Simulation summary

Formula & Space group & Case & observed & Method & Computed band gap [eV] \\
\hline
hexagonal La$_{2}$O$_{3}$ & P$\bar{3}$m1 & - & band gap 6.0 eV (approximate) & PBE+D4 & 3.85 \\
W2Mo & Fmmm & (001) surface, 13.4 Å film & - & DFT-r2SCAN & 0.00 \\